Computed values

PBEsol on r2SCAN geometries predicts that slip by 1/2[110] on (001) in ZnS (space group F-43m) (between atomic planes 1.35 Å apart) (remark: not checked against measurements) has an unstable stacking-fault energy, relaxed only along the normal of 1879 mJ/m².
DFT-PBEsol gives perovskite SrTiO3 with 1 Ba for Sr in 4 formula units ((111) film clamped to the lattice of SrRuO3, space group Pm, pseudocubic axes a ≤ b ≤ c, single domain at 0 K and fixed strain) (remark: the same calculation in r2SCAN+rVV10 missed its lab check; functionals disagree on how polar it is; for one orientation of the dopants; seems to include a switch that may be irreversible; the cell is polar, so this may be a frozen ferroelectric's response; r2SCAN+rVV10 missed a lab check of how strain shifts anatase's soft mode; omits the quantum motion that keeps real SrTiO3 non-polar) an induced out-of-plane polarisation at a field of 1 MV/cm, in the softer sense of 55.57 μC/cm² and an ESD (1 MV/cm, field normal to film, softer sense) of 3.43 J/cm³.
optB88-vdW//rev-vdW-DF2 gives the reaction Ni(PF3)* → Ni* + PF3* on Ni/Si-terminated NiSi(111) (remark: the same calculation in rev-vdW-DF2 missed its lab check) an energy barrier for the surface reaction from the adsorbed initial state of 0.95 eV.
r2SCAN ΔSCF on r2SCAN+rVV10 geometries predicts that a C atom (in C2H5; bonded to 3 H and C) of reacted GaEt3 (split into C4H10Ga (on Co) and C2H5 (on Co)) on uncovered (0001) face of cobalt (adsorbate coverage of 1.19 per nm²) (remark: not checked against measurements; other products may be lower) has a C 1s core-level shift vs. C bonded to 3 H and C in gaseous TEGa (adsorbate-free surface work function added) of -0.88 eV, an initial-state part of the C 1s shift (relative to C bonded to 3 H and C in gaseous GaEt3, after adding the adsorbate-free surface's work function) of 1.46 eV and a final-state (screening) part of the C 1s shift (relative to C bonded to 3 H and C in gaseous GaEt3, after adding the adsorbate-free surface's work function) of -2.34 eV.
rev-vdW-DF2//r2SCAN+rVV10 predicts that Cl2 on the fully Si–H terminated Si(110) surface (coverage 0.80 per nm², reacted: split into 2 × Cl (on Si), 1 Cl-Cl bond opened) (remark: not checked against measurements; other products may be lower) has a reactive adsorption energy E_ads vs. gas-phase adsorbate (more negative = stronger binding) of -3.00 eV.
ωB97M-V//r2SCAN+rVV10 gives HfCl4 adsorbed on a full inhibitor layer of (dimethylamino)trimethylsilane (bound by SiMe3(NMe2) + H* → SiC3H9* + C2H7N; 2.7 per nm²) on OH-terminated amorphous Al2O3 (7.2 OH nm⁻²) (1.11 nm² surface unit cell) (remark: not checked against measurements; one patch of a glass that a learned potential made; the slab has a lower form) an adsorption energy for molecular (undissociated) adsorption, negative if favourable of -1.08 eV.
r2SCAN+rVV10 gives Cu_6/Si0.5Ge0.5(100)-(2×1) with each surface dimer atom capped by one H (most favorable lying-down configuration) (remark: the flat form isn't level) a shortest Cu-Cu bond length in the cluster of 2.28 Å, a min. distance to a surface hydrogen atom of 1.62 Å, a cluster net charge from Bader analysis of -0.04 e, a μ_spin(cluster), Hirshfeld of 0.0 μ_B and an E_adh, frozen free-cluster reference (positive = bound) of 5.96 eV.
DFT-r2SCAN gives an O atom (bonded to 2 In and 1 Ga at 1.82 to 2.23 Å) in amorphous In-Ga-Zn oxide (In:Ga:Zn = 2:2:1) (defect-free, quenched sample 2) (remark: such values missed their lab check; a learned potential made the glass) a ¹⁷O NMR quadrupolar coupling parameter C_Q of 4.87 MHz and an EFG asymmetry parameter η of 0.33.